Simulation summary

Q: What does HSE06 hybrid DFT give for AgCuCdSnSeS3 [P1]?
A: The hole conductivity effective mass (directional harmonic mean) is 0.345 m_0 and the enthalpy of mixing ΔH_mix from the I-4 end members AgCuCdSnSe4 and AgCuCdSnS4 is 2.598 meV/atom.

Task: estimate the BEEF-vdW result for CsCuClI [Cmcm].
Answer: hole conductivity effective mass (directional harmonic mean) 0.992 m_0

Task: estimate the GLLB-SC result for H5NI2 [Imm2] (remark: doubtful).
Answer: hole conductivity effective mass (directional harmonic mean) 0.672 m_0

Q: What does TASK give for LiSr2AgO4 [P4/mmm] (remark: doubtful)?
A: The hole conductivity effective mass (directional harmonic mean) is 1.682 m_0.